Simulation summary

Q: What does rev-vdW-DF2//r²SCAN+rVV10 give for the reaction O-Si(SiCl3)Cl2* + H2O → O-Si(SiCl3)Cl(OH)* + HCl (co-reactant's ligand exchange; following O-H* + Si2Cl6 → O-Si(SiCl3)Cl2* + HCl; the grafted Si is bonded to one O and two OH of the surface; SiCl3 = trichlorosilyl) on hydroxylated α-Al2O3(0001), with 15.3 bridging OH per nm² (1.37 nm² cell) (remark: not checked against measurements)?
A: The E_ads before reaction (negative = bound) is -0.74 eV, the ΔE_rxn (separated reactants → separated products) is -0.04 eV, the overall reaction energy at the most favourable site found (isolated reactants → isolated products) is -0.15 eV, the reaction energy from isolated reactants to adsorbed products (before desorption) is -0.47 eV and the energy of desorption of the volatile reaction product is 0.43 eV.

Q: What does rev-vdW-DF2//r²SCAN+rVV10 give for the reaction Al-N-H* + SiH2Cl2 → Al-N-SiH2Cl* + HCl (next cycle's ligand exchange; following N-H* + AlMe3 → N-AlMe2* + CH4 and then N-AlMe2* + NH3 → N-AlMe(NH2)* + CH4 and then N-AlMe(NH2)* + NH3 → N-Al(NH2)2* + CH4; the grafted Al is bonded to one N and two NH2 of the surface) on β-Si3N4(0001) with respective NH2 and NH surface densities of 6.0 and 6.0 nm⁻² (in-plane supercell area of 1.50 nm²) (remark: not checked against measurements)?
A: The E_ads before reaction (negative = bound) is -1.29 eV, the ΔE_rxn (separated reactants → separated products) is -0.10 eV, the reaction energy from isolated reactants to adsorbed products (before desorption) is -0.85 eV and the energy of desorption of the volatile reaction product is 0.75 eV.

Q: What does HSE06-D3(BJ)//r²SCAN+rVV10 with a ωB97M-V cluster correction give for the reaction GeH3Cl(g) → GeH3* + Cl* (dissociative adsorption) at the two atoms of one dimer (bare Ge and bare Ge) on otherwise H-terminated Ge(001)-(2×1) (A = 2.56 nm² per surface cell) (remark: not checked against measurements)?
A: The reactant adsorption energy (negative if bound) is -0.77 eV and the overall reaction energy, from the separated reactants to the product is -2.11 eV.

Q: What does ωB97M-V//r²SCAN+rVV10 with a CCSD(T) cluster correction give for the etch step (*O)SiF3 + CF3(g) → *OCF3 + SiF3(g) (CF3• breaking the last Si-O back bond, from the O side; once the site has reacted with 1 HF) on amorphous SiO2 film surface carrying 4.1 fluorine atoms per nm² (site with one Si atom initially bonded to three F (1.56, 1.56, 1.57 Å) and one O (1.60 Å), 1.45 nm² surface cell) (remark: not checked against measurements; one patch of a glass that a learned potential made; one site of one small amorphous model; the surface is metastable, as it has a lower form)?
A: The reactant adsorption energy before reaction (negative means binding) is -0.17 eV, the ΔE_rxn (separated reactants → separated products) is 1.53 eV and the reaction energy from the separated reactants to the adsorbed products, before desorption is 1.79 eV.